Simulation summary

Q: What does DFT (r2SCAN) give for Pb solute at the Σ5(210)[001] STGB in bcc Mo (one solute atom per 0.89 nm²) (remark: only its sign was checked against measurements)?
A: The Rice-Wang change in the work of separation per solute atom (negative if embrittling) (solute left where the cleavage finds it) is -1.94 eV and the change in the work of separation per area (solute left where the cleavage finds it) is -0.35 J/m².

Q: What does DFT (r2SCAN) give for S substituting for Al at the RuAl(110)/N-terminated TiN(111) coincidence interface (one solute atom per 1.64 nm², matched at 13:21 surface cells, rotated by 11.3°, TiN strained by 1.7% and -1.2%) (remark: this method missed its lab check; an idealized interface, with no sites tried inside the TiN; the host has moments that may be an artifact; may not be fully relaxed)?
A: The Rice-Wang change in the work of separation per solute atom (negative if embrittling) (solute on the TiN fracture surface) is 2.28 eV and the change in the work of separation per area (solute on the TiN fracture surface) is 0.22 J/m².